Computed values

According to r2SCAN+rVV10, the (110) facet of KHF2 (potassium hydrogen difluoride) in No. 205 has a surface energy of 0.2 J/m².
At the PBE level, a (110)-oriented PtV8 surface in No. 139 shows a surface energy of 2.4 J/m².
According to r2SCAN, the (001) surface of AcPd2Al in Cmcm (another cut) has a surface energy of 1.0 J/m².
At the r2SCAN+rVV10 level, a (221)-oriented PbPt3H surface in No. 221 (remark: perhaps lowered by a distortion) shows a surface energy of 0.3 J/m².